Simulation summary

(100)-oriented RuY2F2 surface (space group I4/mmm), film thickness 7.0 Å | GGA-PBEsol | near-Fermi-level density of states (DOS, window half-width ≈ 0.2 eV): 0.184 states/eV per atom